[LDA (VWN)] Mg3AuZn2 (P4/mmm), (110) surface, 9.3 Å film (remark: doubtful: it includes the strain energy of another functional's geometry): E_surf = 0.93 J m⁻²
[HSE06] C2 Cu1 Na1 (#123), (110) face, film 13.1 angstroms in thickness: E_surf = 0.16 J m⁻²
[HISS] Cu4 Sc1 Y5 (#123), (110) face, film 4.8 angstroms in thickness (remark: doubtful: it includes the strain energy of another functional's geometry): E_surf = 1.02 J m⁻²
[MACE-MPA-0 (machine-learned potential)] Al1 Pd4 Sc5 (#123), (110) face, film 4.6 angstroms in thickness: E_surf = 1.10 J m⁻²
[SCAN+rVV10] manganese monoselenide (MnSe) (#186), (101̄0) face, film 7.2 angstroms in thickness (remark: not the ground state; doubtful: it includes the strain energy of another functional's geometry): E_surf = 0.51 J m⁻²
[HSE06] Cd1 Hg2 Se5 Zn2 (#44), (010) face, film 6.3 angstroms in thickness: E_surf = 0.29 J m⁻²
[PET-MAD-S 1.6 (machine-learned potential)] KLaSSe (R3m), (11-20) surface, 8.6 Å film: E_surf = 0.69 J m⁻²
[HSE06] N1 Ta1 W1 (#157), (101̄0) face, film 18.0 angstroms in thickness (remark: doubtful: it includes the strain energy of another functional's geometry): E_surf = 2.77 J m⁻²